## tetragonal NaLiGa<sub>2</sub>Se<sub>4</sub> in I-4
r2SCAN+SOC results
r2SCAN gap with the coupling: 2.55 eV

## BaRu3Ge6 in Cmcm
r2SCAN meta-GGA results
plasma frequency: 2.57 eV
rms Fermi velocity: 3.75 ×10⁵ m/s
resistivity times mean free path: 33.8 ×10⁻¹⁶ Ω m²
lowest plasma frequency: 0.62 eV
highest plasma frequency: 3.63 eV
resistivity times mean free path along best axis: 16.6 ×10⁻¹⁶ Ω m²

## monoclinic NiPdSe<sub>3</sub> in P2<sub>1</sub>/m
r2SCAN meta-GGA results
theoretical band gap: 0.00 eV

## monoclinic Sc<sub>5</sub>HfAs<sub>6</sub> in C2/m
r2SCAN meta-GGA results
formation energy: -1.54 eV per atom

## tetragonal Y<sub>3</sub>CoRu<sub>2</sub> in P4/mmm, ruthenium-99 Mössbauer spectra
r2SCAN meta-GGA results
isomer shift against Ru metal (Ru): -0.16 mm/s
quadrupole coupling (Ru): 0.07 mm/s

## La2RhSn4 in Amm2
r2SCAN meta-GGA results
elastic constant (C11): 127 GPa
elastic constant (C12): 39.6 GPa
elastic constant (C13): 45.1 GPa
elastic constant (C22): 117 GPa
elastic constant (C23): 51.2 GPa
elastic constant (C33): 90.2 GPa

## Zn2TiO4 in C2/m
HSE06 hybrid DFT results
theoretical least direct gap: 4.06 eV
theoretical band gap with spin-orbit coupling: 3.97 eV
lab value: Zn2TiO4 (cubic inverse spinel, Fd-3m): optical gap 3.56 eV (direct Tauc plot, phase assigned within multiphase powder, diffuse reflectance Tauc plot), optical gap 3.44 eV (direct Tauc plot, phase assigned within multiphase powder, diffuse reflectance Tauc plot)

## lutetium aluminum garnet (Lu<sub>3</sub>Al<sub>5</sub>O<sub>12</sub>)
r2SCAN+SOC results
valence spin splitting: 0.00 meV
valence spin splitting coefficient α: 0.00 eV Å
conduction spin splitting: 0.00 meV
conduction spin splitting coefficient α: 0.00 eV Å